* ordered In0.25Ga0.75As [No. 38]: DFT (r2SCAN) ΔH_mix relative to InAs (P42/mnm) and GaAs (P42/mnm) 20.23 meV atom⁻¹
* ordered In0.5Ga0.5As [No. 65]: hybrid DFT (HSE06) ΔH_mix relative to InAs (P42/mnm) and GaAs (P42/mnm) 13.60 meV atom⁻¹
* ordered In0.75Ga0.25As [No. 38]: HSE12s+SOC (remark: doubtful: it includes the strain energy of another functional's geometry) ΔH_mix relative to InAs (P42/mnm) and GaAs (P42/mnm) 17.35 meV atom⁻¹